Calculated properties

We ran r2SCAN-L on Ni₆LuSe₈ [Fm-3m] and found that its electronic density of states near the Fermi level (within about 0.4 eV) is 0.726 states/eV per atom.